DFT results

| formula | space group | case | functional | volume [Å³/atom] |
|---|---|---|---|---|
| V3Co | Pm-3n | -1% uniaxial strain along [001] | r²SCAN+rVV10 | 12.1 |
| ordered Ge0.5Sn0.5Te | P4/mmm, No. 123 | - | PBEsol | 28.3 |